a Si vacancy with added 2 H near the interface of nitrided SiO2 on 4H-SiC(11-20) (2.2 Å into the 4H-SiC from interface 1) was studied in TASK (remark: one site in one model; the defect moves or rebonds away from this site; includes a wider rearrangement of the stack; a broken-symmetry spin state; the same calculation in HSE06 missed its lab check), where its thermodynamic charge-state transition energy (+2/0) measured from the valence band top of 4H-SiC equals 0.04 eV.